First-principles data

Hg₃Sb₂F₁₂ in C2, No. 5 was studied in r2SCAN+D4, where its calculated energy band gap equals 2.51 eV.

Within DFT (PBEsol), NbBe₂B₂ in I4/mmm, No. 139 is found to have a PBEsol (∂P/∂T)_V at room temperature of 4.48 MPa/K.

CaNi₂Ge₂ in I4/mmm, No. 139 was studied in isotropic Eliashberg theory in PBEsol, where its superconducting T_c within the isotropic approximation to Eliashberg theory equals 0.3 K.

CaLaRuZn₄ in P4/nmm, No. 129 was studied in r2SCAN+rVV10, where its mean atomic volume equals 19.2 Å³ per atom.

LiCaCl₃ in C2/c, No. 15 (temperature: 300) was studied in r2SCAN meta-GGA, where its max. principal κ_L (300 K, BTE, r2SCAN) equals 1.80 W m-1 K-1, its lattice contribution to the thermal conductivity along the least conducting axis at room temperature, calculated by solving the BTE with the r²SCAN functional equals 0.96 W m-1 K-1, its lattice thermal conductivity anisotropy ratio κ_max/κ_min at room temperature (BTE, r2SCAN) equals 1.88, its isotopically pure average lattice thermal conductivity at room temperature (r2SCAN, BTE) equals 1.36 W m-1 K-1, its ⟨Γ/ω⟩ (phonon BTE, r2SCAN, 300 K) equals 3.8 % and its wave-like tunneling fraction of the lattice thermal conductivity at room temperature from the Boltzmann transport equation with r2SCAN equals 21 %.

211 MAX phase Ti₂AlC (wavelength: 450, thickness: 10) was studied in DFT (PBE), where its smallest principal plasma frequency ħω_p equals 2.08 eV, its reflectance at 450 nm equals 47 %, its localized surface plasmon resonance quality factor −ε_1/ε_2 at 450 nm equals 0.00, its L* equals 74, its CIELAB red–green component equals -4 and its b* value equals 0.00.

Within isotropic Eliashberg theory in r2SCAN, Li₂PdAs in F4̄3m, No. 216 is found to have a superconducting T_c within the isotropic approximation to Eliashberg theory of 3.8 K.

Within an independent-particle absorption spectrum (r2SCAN, shifted to HSE06's gap), trirutile-type LiNbMoO₆ is found to have a birefringence at 589 nm of 0.105, a real part of the complex refractive index at 589 nm of 2.42 and a calculated offset of the absorption edge above E_g of 0.60 eV.

D019 ZrNi₃ was studied in r2SCAN meta-GGA, where its ρ_ph(300 K) along the best-conducting direction (r2SCAN) equals 16.06 μΩ·cm, its r2SCAN electrical resistivity anisotropy ratio (max/min) equals 1.64, its phonon contribution to the resistivity at 77 K (Ziman formula, r2SCAN meta-GGA) equals 2.74 μΩ·cm, its r2SCAN phonon-limited TCR at room temperature equals 0.375 % per K, its Drude relaxation time at room temperature equals 39.2 fs and its plasma energy ħω_p (r2SCAN) equals 2.40 eV.

Within r2SCAN meta-GGA, LiAg3 in Pm-3m is found to have a net magnetic moment μ of 0.00 μ_B/atom.

Ge₂ON₂ in Cmc2₁, No. 36 was studied in r2SCAN+rVV10, where its formation energy per atom equals -0.70 eV/atom.

Within r2SCAN meta-GGA, Ga₄AlGeSb₄ in I4̄, No. 82 is found to have a formation energy per atom of -0.16 eV/atom.

La₃Pd₂Al₇ in R3̄m, No. 166 was studied in isotropic Eliashberg theory in PBEsol, where its superconducting T_c within the isotropic approximation to Eliashberg theory equals 0.7 K.

Within r2SCAN meta-GGA, AcRh₃B₂ in P6/mmm, No. 191 is found to have a ρ_calc of 10.89 g/cc, a signed distance to the hull of all other phases (positive above) of 59 meV atom⁻¹, an atomisation energy per atom of 6.00 eV/atom and a D(E_F) of 0.46 per eV per atom.

Within r2SCAN+rVV10, La₃Ac₃B₂N₇ in Cm, No. 8 is found to have a ρ_calc of 8.05 g/cc, a signed distance to the hull of all other phases (positive above) of 6 meV atom⁻¹, an atomisation energy per atom of 6.20 eV/atom and a D(E_F) of 0.08 per eV per atom.

WSCl4 in I4 was studied in HSE06 hybrid DFT, where its calculated smallest valence-to-conduction band separation at the same k-point equals 3.01 eV.

Within HSE06 hybrid DFT, K₃SbS₄ in I4̄3m, No. 217 is found to have a calculated energy band gap of 3.36 eV.

Th₃HgC in Pm3̄m, No. 221 (wavelength: 450, thickness: 10) was studied in DFT (PBEsol), where its metric chroma (C*) equals 2, its solar absorptance of a flat surface equals 36 %, its light transmittance τ_v of a layer of thickness 10 nm under daylight illumination equals 20 %, its photon-energy span of the hyperbolic band equals 0.00 eV and its ΔR between polarizations at 450 nm equals 0 points.

AlSn₂TaO₈ in P2, No. 3 was studied in r2SCAN meta-GGA, where its largest principal effective mass of holes equals 13.06 m₀, its splitting between the top two valence bands at the VBM equals 0.19 eV, its minimum CB to CB+1 separation ΔE_min around the CBM equals 0.65 eV and its smallest energy separation to the next band among states near the valence band maximum equals 0.09 eV.

Within r2SCAN+rVV10, BaSr₂Sb₂ in P3̄m1, No. 164 is found to have a formation energy per atom of -1.26 eV/atom.

Within r2SCAN meta-GGA, KPt₂Si₂ in I4/mmm, No. 139 is found to have a ρ_calc of 8.45 g/cc, an atomisation energy per atom of 4.84 eV/atom and a D(E_F) of 0.411 per eV per atom.

Within r2SCAN meta-GGA, In₆WO₁₂ in R3̄, No. 148 is found to have a static relative permittivity of 35.8.

Within DFT (PBEsol), Sr₂PtSiC₆ in P6̄m2, No. 187 (wavelength: 633, thickness: 10) is found to have a b* value of 32, a metric chroma (C*) of 32, a solar absorptance of a flat surface of 44 %, a light transmittance τ_v of a layer of thickness 10 nm under daylight illumination of 66 %, a photon-energy span of the hyperbolic band of 0.89 eV and a ΔR between polarizations at 633 nm of 46 points.

Within phonons alone in r2SCAN, at 300 K, Zr₃SiN in Cmcm, No. 63 is found to have a r2SCAN electron mean free path at room temperature of 6.2 nm.

Within DFT (PBEsol), Y₂Ni₂Sn in Immm, No. 71 is found to have a line resistivity at 8 nm linewidth and 300 K (square cross-section) of 41.2 μΩ·cm.

BaHo₂S₄ in Pnma, No. 62 was studied in r2SCAN+rVV10, where its ρ_calc equals 5.63 g/cc and its signed distance to the hull of all other phases (positive above) equals -76 meV atom⁻¹. Experimentally, it has a density of 5.5 g/cm³ (CaFe2O4 type, X-ray density).

HfTaC₂ in R3̄m, No. 166 was studied in r2SCAN meta-GGA, where its net magnetic moment μ equals 0.00 μ_B/atom.

Within a constant relaxation time in r2SCAN with spin-orbit coupling, PdBr₂ in C2/c, No. 15 (temperature: 600, doping: 21) is found to have a CRTA Seebeck coefficient α at an n-type doping level of 10²¹ cm⁻³ and 600 K of -109 μV/K and a S (p-type, 10²¹ cm⁻³, 600 K, constant τ) of 154 μV/K.

RbLi2LaF6 in P4/mmm was studied in r2SCAN meta-GGA (remark: without LO-TO splitting), where its top zone-centre optical mode equals 510 cm^-1.

SiS2 in P-4m2 was studied in r2SCAN meta-GGA, where its net magnetic moment μ equals 0.00 μ_B/atom.

Within r2SCAN meta-GGA, CaPtSi in Pnma is found to have a ρ_calc of 7.83 g/cc, a signed distance to the hull of all other phases (positive above) of 61 meV atom⁻¹, an atomisation energy per atom of 5.15 eV/atom and a D(E_F) of 0.44 per eV per atom.

Within r2SCAN meta-GGA, Zn₃GaRhO₆ in R3m, No. 160 is found to have a formation energy per atom of -1.57 eV/atom.